compound  symmetry  functional  net magnetic moment [μB per atom]
Os₂BaP₂  I4/mmm  r2SCAN  0.0
Sb₂O₃  Pmn2₁  r2SCAN+rVV10  0.0